Simulation summary

| Formula | Space group | Case | Functional | Remark | Result |
|---|---|---|---|---|---|
| cubic silicon carbide | F-43m | Si-site Mg in the core of the 30° Si-core Shockley partial, Burgers vector 1/6⟨112⟩, line along ⟨110⟩, glide plane (111), core structure: glide set, with its core atoms paired along the line, one defect per 12.3 Å of line | DFT-r2SCAN | - | shortest interatomic distance to Mg at the core in charge state 0 2.00 Å; net atomic charge of Mg at the dislocation core from Löwdin population analysis, charge state 0 1.56 e; lowest-energy site to core center distance (q = 0) 0.5 Å; ΔV/V (Voronoi) of its most favorable site in the clean core (q = 0) 11.9 % |
| reaction Ir(cod)(Cp)* → Ir(cyclo[CCH2CH2CHCHCH2CH2CH])(Cp)* + H* on Ir(211) precovered with 7.7 NH per nm² | - | 1.82 nm² cell, cod: 1,5-cyclooctadiene | rev-vdW-DF2 | - | transition-state C–H bond length for the bond being broken 1.51 Å; imaginary frequency of the transition state (magnitude, rigid slab) 882 cm^-1; net Bader charge of the adsorbate at the transition state -0.03 e; zero-point energy contribution to the forward activation barrier -0.18 eV |
| β-Si3N4(0001) with respective NH2 and NH surface densities of 6.0 and 6.0 nm⁻² | - | reaction N-H* + Ta(NtBu)(NEt2)3 → N-Ta(NHtBu)(NEt2)3* (addition across a double bond), in-plane supercell area of 1.50 nm² | r2SCAN+rVV10 | - | ZPE(TS) − ZPE(adsorbed reactants) -0.10 eV; ΔZPE‡ relative to the separated reactants -0.10 eV; ZPE contribution to the adsorption energy of the intact reactant 0.00 eV; ZPE correction to the reaction energy, separated reactants to product -0.02 eV |
| (001)-stacked superlattice of perovskite-structured BaTiO3 and BaSnO3 | - | 2 and 2 cation planes in turn, stress-free, space group Amm2, pseudocubic axes a ≤ b, single domain at 0 K and fixed strain | DFT-PBEsol | the same calculation in r2SCAN+rVV10 missed its lab check; its symmetry isn't settled | lowest principal value of the static dielectric constant κ 21.5; intermediate principal value of the static permittivity tensor 27.9; largest principal zero-frequency dielectric constant 32.3 |
| Rh | Fm-3m | solute Sn on the (111) surface, unreconstructed, with the B step (close-packed, with a triangular microfacet), on the vicinal (332) surface with terraces 12.3 Å wide, one Sn per 8.0 Å of step, with Sn in place of a top-layer Rh atom at the step's foot | DFT-PBEsol | converged only to about 0.04 eV | ΔΦ relative to the clean surface 0.04 eV |
| α-cristobalite SiO2(101) with single silanols (one OH per surface Si) at 4.9 per nm² | - | reaction O-WCl4* + H2S → O-WCl3(SH)* + HCl (co-reactant's ligand exchange; following O-H* + WCl5 → O-WCl4* + HCl; the grafted W is bonded to one O and one OH of the surface), A = 1.63 nm² per surface cell | transition-state theory on rev-vdW-DF2//r2SCAN+rVV10 | r2SCAN+rVV10 missed its lab check on barriers; the products lie above the transition state; the saddle may be that of another motion | log10 of the number of barrier crossings per second per free site from the gas at 1 Torr, 100 °C 3.0; log10 of the number of barrier crossings per second per free site from the gas at 1 Torr, 200 °C 2.9; log10 of the number of barrier crossings per second per free site from the gas at 1 Torr, 300 °C 2.9; log10 of the number of barrier crossings per second per free site from the gas at 1 Torr, 400 °C 2.9; common logarithm of the rate constant in s⁻¹ for the adsorbed reactant to cross the barrier at 100 °C 3.5; common logarithm of the rate constant in s⁻¹ for the adsorbed reactant to cross the barrier at 200 °C 5.5 |
| metal-insulator-metal stack (amorphous HfO2, TiN(001) electrodes) | - | Ti atom (bonded to 5 N at 2.00 to 2.16 Å and 1 F at 2.17 Å; bonded to the added F; in the electrode's outer plane) at F on O's site (2.0 Å into the amorphous HfO2 from the electrode's outer plane) in a stack | r2SCAN ΔSCF | atoms' shifts narrowly missed their lab check; one small model of the interface; the stack has a lower, rebuilt form | ΔEB(Ti 2p) relative to the same atom in the defect-free system -0.20 eV |
| indium(III) phosphide | - | V_In–O_P, charge -1, spin 1/2, about Cs symmetry, nucleus: In with 4 P at 2.54 to 2.58 Å, 2.55 Å from the atom with the most spin, mean of 2 alike | PBEsol on HSE06 geometries | - | Voronoi spin population of the atom 0.008 electrons |
| the reaction CO* → C* + O* on Ni-terminated δ-Ni2Si(100) (axes b < a < c) precovered with 5.7 CO per nm² | - | 1.05 nm² cell | rev-vdW-DF2 | not checked against measurements | ΔE of reaction with adsorbates at infinite separation 1.47 eV |
| aluminum nitride | - | Au_Al, charge +2, spin 1, about C3v symmetry, nucleus: N with 4 Al at 1.91 to 2.13 Å, 3.03 Å from the atom with the most spin | r2SCAN on HSE06 geometries | in a test radical the isotropic part was over 25% off the all-electron value | ¹⁴N isotropic hyperfine coupling constant 0.60 MHz; ¹⁴N anisotropic hyperfine constant b (A∥ = a + 2b) 0.02 MHz |
| ZrCl4 adsorbed on TiN(111), with a full layer of F in the places of the next N | - | coverage 1.08 per nm², reacted: split into ZrCl3 (on F) and Cl (on Ti), 1 Zr-Cl bond opened | vdW-DF2 | not checked against measurements; an idealized termination; other products may be lower | energy change on reactive adsorption of the gas-phase molecule (negative if exothermic) -0.21 eV |
| interstitial O near the orthorhombic Hf0.5Zr0.5O2(100)/amorphous SiO2 interface | - | 0.4 Å into the orthorhombic Hf0.5Zr0.5O2 from interface 1, bonded to 1 Hf + 2 O at charge +2, bonded to 1 Hf + 1 Si + 1 Zr at charge -2 | DFT-HSE06 | one site in one model; its depth differs with its charge; this method missed its lab check; includes rebonding | vertical transition level εv(+2 → +1) above the orthorhombic Hf0.5Zr0.5O2 valence band maximum 5.51 eV; Franck-Condon relaxation energy in charge state +1 after the vertical transition from +2 4.17 eV; ΔQ between the relaxed geometries of charge states +2 and +1 9.6 amu^½ Å |